Q: What does DFT-PBEsol give for GaAl2P3 (space group P3m1)?
A: The lattice constant a is 3.862 Å, the lattice constant c is 9.456 Å, the density is 2.945 g/cm³, the mean distance to the nearest neighbour is 2.363 Å and the shortest distance between two atoms is 2.360 Å.